DFT results

- MnW$_{5}$Se$_{12}$ (P-62m): r2SCAN+rVV10 V/N 21 Å3/atom
- Zr$_{6}$RuSb$_{2}$ (P-6): DFT (r2SCAN) magnetic moment per atom 0.0 Bohr magnetons per atom
- Rh$_{4}$As$_{3}$Se$_{5}$ (R3): DFT (r2SCAN) bulk elastic modulus 135 GPa
- Cs$_{2}$TcO$_{3}$F$_{3}$ (Cmc2$_{1}$): r2SCAN+rVV10 V/N 18 Å3/atom
- Ca2LaMg2Ge2O8(AsO4) (Ibca): DFT (r2SCAN) magnetic moment per atom 0.0 Bohr magnetons per atom
- Os2SiS3 (P-1), elements: metals: r2SCAN+rVV10 minimum swap energy ΔE$_{swap}$ over pairs of unlike atoms 4.39 eV
- CaRhO$_{3}$ (R-3): DFT (r2SCAN) (remark: the magnetic order is undecided) energy by which FM order is favored over the best competing order 0.4 meV per magnetic atom
- Zr2Cu2GeSi (Cmcm): DFT (r2SCAN) density 7.11 g/cm^3, energy relative to competing phases 5 meV atom⁻¹, energy of cohesion 5.29 eV per atom, N(E$_{F}$) 0.29 per eV per atom
- Nb$_{8}$Si$_{11}$As$_{5}$ (P4mm): DFT (r2SCAN) bulk elastic modulus 165 GPa
- MgSeO$_{3}$·3H$_{2}$O (P2$_{1}$3): DFT-PBEsol calculated VBM–CBM gap 5.0 eV
- Sc$_{2}$ZrNi$_{4}$Si$_{4}$ (Immm): DFT (r2SCAN) V/N 14 Å3/atom
- NiPd$_{3}$AlSi$_{3}$ (R3): DFT (r2SCAN) V/N 13 Å3/atom
- (1 0 2) ThNH surface (P4/nmm): DFT (r2SCAN) surface energy per unit area 0.9 J/m²
- CsRh$_{4}$Pd$_{4}$Zn$_{2}$As$_{4}$ (P4/mmm): r2SCAN+rVV10 V/N 18 Å3/atom
- Cs$_{2}$SmYS$_{4}$ (Pmma): hybrid DFT (HSE06) (remark: 4f levels left out) calculated VBM–CBM gap 3.1 eV
- Li$_{5}$Ge$_{2}$BO$_{8}$ (P1): B3LYP V/N 10 Å3/atom